At the HSE06 on r2SCAN geometries level, amorphous Zr₂Al₂O₇ with one added Ru atom (charge +2, mean over cells) (remark: not checked against measurements; a learned potential made the glass; a lower path may be missing) shows a barrier to migrate 10 Å from its lowest site of 3.66 eV. At the binary-encounter-Bethe (BEB) theory on Hartree-Fock orbitals with an ωB97M-V threshold level, gaseous Pt(allyl)2 (name: bis(allyl)platinum) (remark: not checked against measurements; Hartree-Fock's electronic state may differ from DFT's) shows an electron-impact ionization rate coefficient (Maxwellian electrons, kT = 2 eV) of 8.5e-16 m³/s, an electron-impact ionization rate coefficient (Maxwellian electrons, kT = 3 eV) of 5.5e-15 m³/s, an electron-impact ionization rate coefficient (Maxwellian electrons, kT = 5 eV) of 3.1e-14 m³/s and an electron-impact ionization rate coefficient (Maxwellian electrons, kT = 10 eV) of 1.5e-13 m³/s. According to r2SCAN on r2SCAN+rVV10 geometries, one He atom in bond-switching model of amorphous SiO₂ at normal density (at one cell's bottleneck, in a ring of 7 Si and 7 O atoms, centred 2.44 Å from the nearest atom of the undisturbed glass, closest contact He to O 2.47 Å) (remark: the same calculation in r2SCAN+rVV10 missed its lab check on average over such films; the glass is a bond-switching model) has a barrier to permeation (highest point of the easiest path through the glass, relative to the free gas) of 0.12 eV and a barrier to diffusion (highest point of the easiest path through the glass, relative to the lowest site) of 0.13 eV. At the r2SCAN level, an O atom (bonded to 4 In; 3.12 Å from the defect) at an O vacancy (charge +2; the missing O was bonded to 3 In and 1 Zn; nearest metals In at 2.5 Å, In at 2.5 Å, In at 2.6 Å, Zn at 2.7 Å and In at 3.3 Å) in amorphous mixed oxide of indium, gallium and zinc in the atomic proportions 10:1:1 (remark: such values missed their lab check; a learned potential made the glass) shows a quadrupole coupling C_Q of ¹⁷O of -2.07 MHz and a field-gradient asymmetry η of 0.78.